## monoclinic hafnium dioxide (P2$_1$/c), W interstitial, charge +4, atom: O with 1 W at 2.17 Å, 3 Hf at 2.19 to 2.25 Å and 3 O at 2.41 to 2.63 Å, 2.2 Å from the defect
r²SCAN results
remark: the ground state's spin is unsure
Bader charge of O (ground state): -1.31 e
change in the Bader charge of O (from the perfect crystal): 0.04 e

## sapphire (aluminium oxide), Si substitutional on Al adjacent to an Y substitutional on Al, charge +1
r²SCAN results
Bader charge of O (mean over 3 atoms 1.5 Å from the defect's centre): -1.62 e
Bader charge of O (mean over 3 atoms 2.8 Å from the defect's centre, the lower in value of 2 sorts there): -1.66 e
Bader charge of O (mean over 3 atoms 2.8 Å from the defect's centre, the higher in value of 2 sorts there): -1.60 e
Bader charge of Al (mean over 2 atoms 2.9 Å from the defect's centre): 2.51 e
Bader charge of Al (mean over 3 atoms 3.0 Å from the defect's centre): 2.51 e
Bader charge of O (mean over 2 atoms 4.3 Å from the defect's centre): -1.67 e

## monoclinic zirconium oxide, Hf substitutional on Zr adjacent to a Mg substitutional on Zr, charge -2
r²SCAN results
Bader charge of O (mean over 2 atoms 1.4 Å from the defect's centre): -1.37 e
Bader charge of O (one atom 2.4 Å from the defect's centre): -1.32 e
Bader charge of O (one atom 2.5 Å from the defect's centre): -1.30 e
Bader charge of O (mean over 2 atoms 2.9 Å from the defect's centre): -1.37 e
Bader charge of O (one atom 3.0 Å from the defect's centre): -1.36 e
Bader charge of O (one atom 3.2 Å from the defect's centre): -1.35 e

## β-Ga2O3 (C2/m), Al on Ga's site next to Mg on Ga's site, charge -1, on the Ga site with 6 O at 1.94 to 2.08 Å, atom: O with 1 Ga at 1.81 Å, 1 Al at 1.83 Å and 1 Mg at 2.03 Å, 1.8 Å from the defect
r²SCAN results
Bader charge of O (ground state): -1.46 e
change in the Bader charge of O (from the perfect crystal): -0.16 e

## hydroxylated wurtzite ZnO(0001) surface with 5.6 OH per nm² in bridge sites, surface O atom (bonded to Zn, and to Ga of the adsorbate; accepting an H bond from O; 0.6 Å above the adsorbate-free surface's top heavy atom) beside the adsorbed product of the step O-Ga(NMe2)2* + H2O → O-Ga(NMe2)(OH)* + HNMe2 (earlier: Ga(NMe2)3 monomer binds at O-H and loses NMe2 as HNMe2), coverage 0.92 per nm²
r²SCAN on r²SCAN+rVV10 geometries results
remark: the slab has an unscreened polarization field; the product may have lower forms
Bader charge of O (ground state): -1.27 e
Bader charge of O (with the core hole, counting its charge): -0.77 e

## bare hexagonal La2O3(0001), surface O atom (bonded to 4 La; 0.8 Å below the adsorbate-free surface's top heavy atom) beside reacted HF (split into F (on La) and H (on O)), coverage 0.83 per nm²
r²SCAN on r²SCAN+rVV10 geometries results
remark: other products may be lower; a little less sure, as it converged slowly
Bader charge of O (with the core hole, counting its charge): -0.84 e

## silanol-terminated SiO$_2$ (α-cristobalite, (101) face) with 4.9 single ≡Si–OH sites per nm², O atom (in C3H11AlNO3; bonded to H and O; accepting an H bond from O) of the adsorbed product of the step O-AlH2(NMe3)* + O3 → O-AlH(NMe3)(OOOH)* (earlier: AlH3(NMe3) binds at O-H and loses H as H2), coverage 0.61 per nm²
r²SCAN on r²SCAN+rVV10 geometries results
remark: the product may have lower forms; less sure, as electrons probably drifted into a level that the hole pulls down
Bader charge of O (with the core hole, counting its charge): -0.42 e
adsorbate's gain of Bader electrons with the core hole (which overstates the charge transfer): 0.10